AgIn3 (space group P-6m2), (11-20) surface, 4.8 Å film
functional: AM05
mean density of states in a window of roughly ±0.2 eV centred on EF: 0.478 states/eV per atom